Computed values

formula  space group  case  functional  mean atomic volume [Å³ per atom]
Y2SnGe  C2/m  2 + 2 superlattice  MACE-MPA-0 (machine-learned potential)  25.4